DFT results

formula; symmetry; system; functional; E_surf [J/m^2]
HfPt5; P-62m; (0001) surface; DFT-r2SCAN; 1.8
monoclinic K₂Pd₆Sb (010) surface; C2/m, #12; -; DFT-r2SCAN; 0.7
hexagonal CHf₄S (0001) surface; P6₃/mmc, #194; -; DFT-r2SCAN; 1.6
tetragonal SiTeZr (001) surface; P4/nmm, #129; -; DFT-PBE; 0.0